BaGa2Sn6 (P4/mmm); r2SCAN meta-GGA; interband ε2 (3 eV): 15; interband ε2 (5 eV): 2.5
Ca3Cu6Ga2 (Im-3m); r2SCAN meta-GGA; electrons per atom (filled shells, Cu 3d): 9.8; band centre from the Fermi level (filled shells, Cu 3d): -3.19 eV; electrons per atom (filled shells, Ga 4s): 1.5; band centre from the Fermi level (filled shells, Ga 4s): -6.69 eV; electrons per atom (filled shells, Ga 4p): 3.2; band centre from the Fermi level (filled shells, Ga 4p): -2.61 eV
Sc3Pt2Zn (P-3m1); r2SCAN meta-GGA; electrons per atom (filled shells, Sc 3d): 1.9; band centre from the Fermi level (filled shells, Sc 3d): -2.47 eV; electrons per atom (filled shells, Pt 5d): 9.0; band centre from the Fermi level (filled shells, Pt 5d): -3.77 eV; electrons per atom (filled shells, Zn 3d): 9.9; band centre from the Fermi level (filled shells, Zn 3d): -7.46 eV
C14H10N2 (P21/c); r2SCAN+SOC; valence spin splitting: 0.00 meV; valence spin splitting coefficient α: 0.00 eV Å; conduction spin splitting: 0.00 meV; conduction spin splitting coefficient α: 0.00 eV Å